| Formula | Case | Method | Remark | Result |
|---|---|---|---|---|
| hydrogen-passivated silicon (110) surface outside the reaction site | reaction GeCl4(g) → GeCl3* + Cl* (dissociative adsorption) at two bonded surface atoms (bare Si and bare Si), surface cell area 1.25 nm² | HSE06-D3(BJ)//r2SCAN+rVV10 with a CCSD(T) cluster correction | not checked against measurements | adsorption energy before reaction (negative if bound) -0.46 eV; reaction energy (from the separated reactants to the product) -3.06 eV |
| a-SiO2 with 4.1 Si-CH3 groups/nm² | etch step (*O)2Si(CH3)2 + H2O(g) → (*O)Si(CH3)2(OH) + *OH (H2O breaking the Si-O back bond), Si site, starting coordination 2 O (1.64, 1.65 Å) + 2 C (1.84, 1.85 Å), rupture of the 1.64 Å bond, lateral cell area 1.45 nm² | r2SCAN+rVV10 | not checked against measurements; one patch of a glass that a learned potential made; one site of one small amorphous model | adsorption energy before reaction (negative if bound) -0.43 eV; reaction energy (from the separated reactants to the product, at the best site found) -0.83 eV |